Simulation summary

According to harmonic transition-state theory on optB88-vdW//rev-vdW-DF2, the reaction Ta((CH3)3CN)(N(CH3)2)3* → Ta((CH3)3CN)(CH3NCH2)(N(CH3)2)2* + H* on N-terminated ε-TaN(10-11) (remark: the same calculation in rev-vdW-DF2 missed its lab check on barriers) has a decadic logarithm of the forward rate coefficient in s⁻¹ at 200 °C of 10.7, a decadic logarithm of the forward rate coefficient in s⁻¹ at 300 °C of 11.2, a decadic logarithm of the forward rate coefficient in s⁻¹ at 400 °C of 11.5, a log₁₀(k_−1/s⁻¹), reverse step, per site with θ = 1 for each reacting adsorbate, T = 300 °C of 1.4 and a log10 of the reactive sticking probability at 300 °C of 0.0.

At the r2SCAN+rVV10 level, an M-phase (P21/c) HfO2 (111) film with 3 layers of metal ions and vacuum on both sides (no adsorbates) (remark: the same calculation in HSE06 missed its lab check; the k-mesh can miss a band edge) shows an ionisation energy I from bulk Ev (mean of top and bottom faces) of 7.37 eV.

At the rev-vdW-DF2//r2SCAN+rVV10 level, AlMe2Cl adsorbed on β-Si3N4(0001) with 6.0 Cl and 6.0 NH per nm² (coverage 0.67 per nm², reacted: split into AlCH3Cl2 (with Cl from the surface, unbound) and CH3 (on Si), 1 Al-C bond opened) (remark: not checked against measurements; counts from the monomer, though the vapour can be largely dimers; other products may be lower) shows an E_ads for reactive adsorption from the gas phase (negative if exothermic) of -1.08 eV.

At the r2SCAN+rVV10 level, Au_2 on O-terminated TiN(111), O filling every site of the next N layer (lowest-energy geometry found, no chemical reaction with the support) (remark: this method missed its lab check; an idealized termination) shows a formation energy per atom relative to the bulk metal of 2.08 eV and a cluster binding energy per atom with respect to atoms in vacuum (> 0 if bound) of 1.74 eV.

According to rev-vdW-DF2, CH3C(CH3)NH(ads) → CH3C(CH3)N(ads) + H(ads) on hexagonal MoSi2(10-11) (Si termination) (remark: not checked against measurements) has a ΔE_rxn (species adsorbed separately) of -0.15 eV.

At the HSE06 (relaxed in HSE06) level, interstitial O in amorphous In-Ga-Zn oxide (In:Ga:Zn = 2:3:1) (at a site where it rests at charge 0 as a peroxide ion, with O bonded to In at 2.16 Å, In at 2.26 Å, and O bonded to In at 2.16 Å, In at 2.24 Å, Fermi level at the conduction band minimum, against ½O2) (remark: a learned potential made the glass; not checked against measurements, and a related check on crystals missed; one site in one model; the glass itself moved as HSE06 relaxed it) shows an E_f (q = 0) of 1.11 eV, an E_f (q = -1) of -0.24 eV and an E_f (q = -2) of -1.77 eV.

At the r2SCAN-D4//ωB97X-D3(BJ) level, the reactant complex of the gas-phase ligand exchange MoO2F2 + AlH3 → MoH(O)2F + AlH2F (singlet) (remark: not checked against measurements) shows a ΔH_298 with respect to the isolated reactants of -134.5 kJ mol⁻¹.

According to ωB97X-D3(BJ), gaseous MoH (name: molybdenum monohydride) has a zero-point energy correction of 0.109 eV and a harmonic wave number ν̃_harm of 1765 cm⁻¹.